First-principles data

near-interface C vacancy at nitrided SiO₂ on the polar faces of 4H-SiC, 5.8 Å into the 4H-SiC from interface 2, the C face, (000-1), of 4H-SiC against nitrided SiO2, at a site bonded to 4 Si / HSE06 (remark: one site in one model; this method missed its lab check) / Franck–Condon level for +1 → 0 above the valence band top of 4H-SiC 2.32 eV / ionic relaxation energy in charge state 0 after a vertical transition from charge state +1 0.68 eV / Franck–Condon level for 0 → +1 above the valence band top of 4H-SiC 0.93 eV / ionic relaxation energy in charge state +1 after a vertical transition from charge state 0 0.72 eV / ΔQ (+1/0) 2.2 amu^½ Å